Computed values

Formula	Symmetry	Case	Functional	Remark	Result
wurtzite zinc oxide	P6$_{3}$mc	$\mathrm{H_{i}}$-$\mathrm{N_{O}}$ complex, net spin 1 μB at charge +1 and 0 μB at charge 0, in a metastable form at charge 0	hybrid DFT (HSE06)	one vibration describes it poorly; from an extrapolated curve; such values missed their lab check	Huang–Rhys factor on the q = +1 potential energy surface, starting from the q = 0 structure 17
α-quartz silica	-	$\mathrm{Li_{i}}$-$\mathrm{N_{O}}$ complex, net spin 1 μB at charge -1 and 0 μB at charge -2, in a metastable form at charge -1	HISS	one charge is never the lowest (negative U); the pair isn't bound at some charges; one vibration describes it poorly; such values missed their lab check	Huang–Rhys factor on the q = -1 potential energy surface, starting from the q = -2 structure 36; 1D effective phonon energy ħΩ, charge -1, -1/-2 CCD 61 meV; Huang–Rhys factor on the q = -2 potential energy surface, starting from the q = -1 structure 66; 1D effective phonon energy ħΩ, charge -2, -1/-2 CCD 37 meV; PL FWHM (0 K, hole capture, initial charge -2) 0.61 eV